DFT results

Ba4Sn (P4/nbm) by r²SCAN => total magnetic moment per atom 0.36 μB per atom
α-PbO2-type SnO2 by r2SCAN+rVV10 => total magnetic moment per atom 0.00 μB per atom
elpasolite-type K2LiFeF6 by r²SCAN => total magnetic moment per atom 0.00 μB per atom
Lu4SiSe3 (I4/mmm) by r²SCAN => total magnetic moment per atom 0.00 μB per atom
CuAl2Si2As5 (P1) by r²SCAN => total magnetic moment per atom 0.00 μB per atom
IrSnP (Pmn2_1) by HSE06 => total magnetic moment per atom 0.00 μB per atom
Bi2Ti4O11 (C2/c) by HSE06 => total magnetic moment per atom 0.00 μB per atom
Bi2Te3·4H2O (Cm) by optB86b-vdW => total magnetic moment per atom 0.00 μB per atom